Computed values

When Pt₂PdSe₆ [#163] is calculated with TPSS (remark: doubtful: it includes the strain energy of another functional's geometry), the formation enthalpy is -0.30 eV atom⁻¹.
We ran HSE06+D3(BJ) on C₆H₄BrN₃ [#43] and found that its formation enthalpy is 0.14 eV atom⁻¹.
When Al2B5N4As3 [R3m] is calculated with SOGGA (remark: doubtful: it includes the strain energy of another functional's geometry), the formation enthalpy is -0.27 eV atom⁻¹.
When MgSc₃Pt₂ [#123] is calculated with DFT-LDA (remark: doubtful: it includes the strain energy of another functional's geometry), the formation enthalpy is -0.83 eV atom⁻¹.
We ran DFT (PBEsol) on WSb4 [C2/c] and found that its formation enthalpy is 0.32 eV atom⁻¹.
When TiIr₂Ge [#225] is calculated with RPA@PBEsol (remark: doubtful: it includes the strain energy of another functional's geometry), the formation enthalpy is -0.40 eV atom⁻¹.
We ran r2SCAN meta-GGA on Mo₃AsP₂ [#155] (R32-type order, 42% pairs of dissimilar atoms) and found that its formation enthalpy is -0.55 eV atom⁻¹.
We ran DFT (PBEsol) on CdHgZn₄Se₆ [#156] and found that its formation enthalpy is -0.54 eV atom⁻¹.
When alpha-quartz SiO₂ [#152] is calculated with r2SCAN meta-GGA, the formation enthalpy is -3.06 eV atom⁻¹. In the lab, SiO2 (P3121) shows a formation enthalpy of -217.75 kcal/mol (α-quartz, 298 K, fluorine bomb calorimetry).
We ran DFT (PBEsol) on Ir₃Al [#140] and found that its formation enthalpy is -0.34 eV atom⁻¹.
We ran PET-MAD-S 1.6 (machine-learned potential) on Sn2HfF8 [C2/m] (remark: doubtful: it includes the strain energy of another functional's geometry) and found that its formation enthalpy is -3.15 eV atom⁻¹.
When Cs₄AuH₃ [#69] (Fmmm ordering) is calculated with HSE06 hybrid DFT, the formation enthalpy is -0.17 eV atom⁻¹.
When C₁₀H₁₀Br₄N₂Pt [#12] is calculated with r2SCAN+D3(BJ), the formation enthalpy is -0.23 eV atom⁻¹.
We ran AM05 on Pd₃Mg₇ [#229] (remark: doubtful: it includes the strain energy of another functional's geometry) and found that its formation enthalpy is -0.34 eV atom⁻¹.
We ran DFT-LDA on Sr₆ZnIn [#65] and found that its formation enthalpy is -0.16 eV atom⁻¹.
When Mg₄Zn₃O₇ [#160] is calculated with DFT (PBEsol), the formation enthalpy is -2.21 eV atom⁻¹.